Calculated properties

1. SbSeI (P3m1, no. 156), gap: own, wavelength: 589, thickness: 500: r²SCAN+D4 birefringence value (Δn) at λ = 589 nm 0.549
2. Ca$_2$MgTeO$_6$ (R$\bar{3}$, no. 148): r²SCAN (remark: without LO-TO splitting) highest phonon wavenumber at q = 0 (without LO–TO splitting) 766 cm⁻¹
3. Sn2SeI2 (R-3m): rev-vdW-DF2 mass density 5.41 g/cm3, E$_{hull}$ (compound itself excluded from the hull) 13 meV/atom
4. AuSiP (R3m, no. 160): r²SCAN+rVV10 mass density 7.07 g/cm3, E$_{hull}$ (compound itself excluded from the hull) -92 meV/atom, cohesive energy 4.27 eV per atom
5. BaHo$_2$NiO$_5$ (Immm, no. 71): r²SCAN mass density 8.32 g/cm3, E$_{hull}$ (compound itself excluded from the hull) 9 meV/atom
6. Sc$_2$HfSe$_4$ (I4/mmm, no. 139): GGA-PBEsol mass density 6.49 g/cm3, electronic DOS g(E$_F$) 0.42 per eV per atom
7. KCO$_2$(NO$_3$) (P1, no. 1): r²SCAN ε(0) 4.9
8. AgAlS$_2$ (P$\bar{4}$m2, no. 115): r²SCAN+rVV10 mass density 3.95 g/cm3, E$_{hull}$ (compound itself excluded from the hull) 37 meV/atom, cohesive energy 4.13 eV per atom [expt.: AgAlS2 (chalcopyrite, I-42d): density 3.94 g/cm³]
9. ZnC2PH6Cl (P21/c): r²SCAN r2SCAN-calculated ε$_{inf}$ 3.13
10. Na3TaO4 (C2/m): r²SCAN ε(0) 6.8
11. LuRu$_2$P$_2$ (I4/mmm, no. 139): r²SCAN calculated band gap E$_g$ 0.00 eV
12. ordered Ba$_{0.5}$Sr$_{0.5}$Al$_2$ (F$\bar{4}$3m, no. 216), wavelength: 633, thickness: 10: GGA-PBE C*$_{ab}$ 6, solar absorptivity of a planar surface 34 %, visible light transmission (VLT) at 10 nm film thickness 22 %, spectral bandwidth of optical hyperbolicity 0.00 eV, reflectance contrast between polarisations at 633 nm 0 points
13. MgHg$_2$ (Fddd, no. 70): r²SCAN mass density 10.76 g/cm3, cohesive energy 1.01 eV per atom, electronic DOS g(E$_F$) 0.299 per eV per atom
14. ordered Ba$_{0.5}$Sr$_{0.5}$As (P$\bar{6}$2m, no. 189): r²SCAN+rVV10 mass density 4.69 g/cm3, E$_{hull}$ (compound itself excluded from the hull) 3 meV/atom, cohesive energy 3.87 eV per atom
15. CaY$_2$GeCl$_4$ (P$\bar{3}$m1, no. 164), gap: G0W0, wavelength: 1064, thickness: 500: r²SCAN with independent particles and G0W0's gap ε$_∞$ (IPA) 6.65
16. ThBiPo (I4/mmm, no. 139): r²SCAN+rVV10 calculated band gap E$_g$ 0.00 eV
17. LiCa2Zn2P3 (P63/mmc): HSE heat of formation -0.92 eV per atom
18. rhombohedral AuCrS2 (No. 166): HSE calculated smallest valence-to-conduction band separation at the same k-point 2.52 eV
19. Ti$_3$Te (Pm$\bar{3}$n, no. 223): r²SCAN+rVV10 mean atomic volume 17.3 Å³/atom
20. TiPt$_8$ (I4/mmm, no. 139): r²SCAN mass density 19.59 g/cm3, E$_{hull}$ (compound itself excluded from the hull) -38 meV/atom, cohesive energy 6.06 eV per atom, electronic DOS g(E$_F$) 0.97 per eV per atom
21. ScBe$_4$P$_4$ (P$\bar{3}$m1, no. 164): r²SCAN magnetization M 0.00 Bohr magnetons per atom
22. VBe$_4$C$_3$ (R$\bar{3}$m, no. 166): r²SCAN (remark: the magnetic order is undecided) max. atomic moment 0.19 μ_B, μ_0M_s 0.00 T, absolute spin polarisation at the Fermi level 0.0 %, energy of the lowest non-ferromagnetic order relative to the ferromagnetic state -2 meV per magnetic atom
23. RbAg$_2$TaS$_4$ (I$\bar{4}$2m, no. 121): r²SCAN+rVV10 mean atomic volume 24.9 Å³/atom
24. Bi$_3$SI$_3$ (P2$_1$/m, no. 11): HSE calculated smallest valence-to-conduction band separation at the same k-point 1.45 eV
25. Pd$_4$Pt$_5$In$_2$Sn (P4/mmm, no. 123): r²SCAN magnetization M 0.00 Bohr magnetons per atom
26. FeGa2Te4 (I-4): HSE calculated band gap E$_g$ 1.52 eV
27. Li$_3$MoF$_6$ (P$\bar{3}$c1, no. 165): derived from harmonic phonons (r²SCAN+U, with PBEsol+U's Born charges) harmonic volumetric heat capacity at 298 K (r2SCAN+U) 3.21 MJ/(m³·K)
28. YAgS$_2$ (I4$_1$md, no. 109): r²SCAN calculated Kane energy at the minimum direct band gap 2.97 eV
29. MgPdI$_6$ (P312, no. 149): optB86b-vdW heat of formation -0.45 eV per atom
30. Be2Ti3N4 (R-3m): GGA-PBE mean atomic volume 8.7 Å³/atom
31. HgO (Cmcm, no. 63): r²SCAN+rVV10 mass density 10.83 g/cm3, cohesive energy 2.19 eV per atom [expt.: HgO (Pnma): cohesive energy 401.32 kJ/mol (enthalpy of atomisation at 298 K); HgO (montroydite, orthorhombic, Pnma): density 11.14 g/cm³]
32. YMg$_2$Ni (Cmcm, no. 63): r²SCAN imaginary part of the interband dielectric function averaged over 800–2500 nm 40.2, average 700–1350 nm optical absorption per particle volume for a small spherical nanoparticle in water 5.5 μm² per μm³, average 400–700 nm optical absorption per particle volume for a small spherical nanoparticle in water 18.5 μm² per μm³